* RbKCaH4 (I4mm): HSE calculated least direct gap 4.52 eV, calculated band gap with spin-orbit coupling 4.48 eV
* Sr2Rh4Sn3Bi (P-4m2, #115): r²SCAN unscreened plasma energy of free electrons 3.41 eV, least unscreened plasma energy over polarisations 2.07 eV, lowest plasmon 11.65 eV, plasmonic quality −ε1/ε2 at 633 nm 0.50, sunlight absorbed by an opaque piece 39 %, daylight through a 10 nm film 40 %
* La2NiRhSi4 (Amm2, #38): r²SCAN formation energy -0.86 eV/atom
* Ba4BiBr3 (Cmmm): r2SCAN+rVV10 width of hyperbolic range 0.00 eV, mean interband ε2 from 800 to 2500 nm 2.9
* C15H19NO5 (P-1): r2SCAN+rVV10 electron mass (at 3° from b) 5.5 m_e, electron mass (at 5° from the normal to the bc plane) 39 m_e
* Sr6ZnIr2O12 (C2/m, #12): r²SCAN shear modulus 63.5 GPa, Young's modulus 163 GPa, Poisson ratio 0.28, density 6.63 g/cm³, hydrostatic bulk modulus 126 GPa, universal anisotropy index 0.10
* CsRbSiTeS2 (C2/m, #12): r2SCAN+rVV10 bulk over shear modulus 2.11, longitudinal sound speed 2.72 km/s, transverse sound speed 1.47 km/s, mean sound speed 1.64 km/s, Debye temperature 150 K, minimum lattice thermal conductivity 0.30 W/(m K)
* MgW2Ir3 (P4/mmm, #123): r²SCAN states at the Fermi level per eV per atom of its element (W 5d) 0.64, states at the Fermi level per eV per atom of its element (Ir 5d) 0.42
* C7H4CoO2S (C2/c, #15): r2SCAN+rVV10 energy above hull 228 meV/atom, cohesive energy 5.40 eV/atom, density 2.08 g/cm³
* Lu(NH3)Cl3 (P-1, #2): r2SCAN+rVV10 energy above hull 0.0 meV/atom, cohesive energy 4.11 eV/atom, density 3.52 g/cm³
* RbCd2PuCl8 (P-1, #2): r2SCAN+rVV10 net magnetic moment 0.42 μB/atom
* Mg4RhAg3 (P4/mmm, #123): r²SCAN volume 17.1 Å³/atom
* RhPdGe (Pnma, #62): r²SCAN states at the Fermi level per eV per atom of its element (Rh 4d) 0.65, states at the Fermi level per eV per atom of its element (Pd 4d) 0.28, states at the Fermi level per eV per atom of its element (Ge 4s) 0.046, states at the Fermi level per eV per atom of its element (Ge 4p) 0.32
* Ti2Ir3Al2 (R-3m, #166): r²SCAN unscreened plasma energy of free electrons 3.33 eV, least unscreened plasma energy over polarisations 3.18 eV, lowest plasmon 19.48 eV, sunlight absorbed by an opaque piece 51 %, daylight through a 10 nm film 23 %, width of hyperbolic range 0.00 eV
* RbMnBr2Cl (R-3m, #166): r2SCAN+U+rVV10 energy above hull 7 meV/atom, density 3.86 g/cm³
* Hf2Au2Al (Cmmm, #65): r²SCAN unscreened plasma energy of free electrons 4.36 eV, least unscreened plasma energy over polarisations 3.23 eV, lowest plasmon 14.27 eV, plasmonic quality −ε1/ε2 at 633 nm 0.04, sunlight absorbed by an opaque piece 41 %, daylight through a 10 nm film 27 %
* Ag8Sb5As3S16 (P1, #1): r²SCAN electron density of states mass 2.1 m_e, effective density of conduction states at 300 K 7.7e+19 per cm³, distance to the next conduction band 0.02 eV, hole mass 1.1 m_e, hole density of states mass 1.6 m_e, effective density of valence states at 300 K 5.3e+19 per cm³
* Sc2InSe (R3m, #160): r²SCAN states at the Fermi level per eV per atom of its element (Sc 3d) 0.87, states at the Fermi level per eV per atom of its element (In 5s) 0.031, states at the Fermi level per eV per atom of its element (In 5p) 0.28, states at the Fermi level per eV per atom of its element (Se 4p) 0.028
* CsOH·2H2O (Pca21, #29): r²SCAN energy above hull 0.0 meV/atom, cohesive energy 3.55 eV/atom, density 3.07 g/cm³
* Mg5Au (Cmmm, #65): r²SCAN reflectance (450 nm) 86 %, reflectance (550 nm) 83 %, reflectance (633 nm) 81 %, reflectance (650 nm) 80 %
* La2GeSi2 (C2/m, #12): r²SCAN width of hyperbolic range 0.00 eV, mean interband ε2 from 800 to 2500 nm 43
* DySb (Pm-3m): r2SCAN+rVV10 mean Bader basin volume (Dy) 18.6 Å³, mean Bader basin volume (Sb) 34.8 Å³
* CuInTi4Se8 (R3m, #160): r²SCAN largest spin moment within a sphere 0.78 μB
* Sr2MnPt4Si3 (P-4m2): r²SCAN resistivity times mean free path along worst axis 110 ×10⁻¹⁶ Ω m²